DFT results

Task: estimate the PBEsol result for an As interstitial in GaN (gallium nitride) (defect charge of +3) (remark: rough, as an atom is too loosely held to be harmonic).
Answer: bond-stretching force constant k between As and its 4th closest Ga atom 6.4 eV/Å²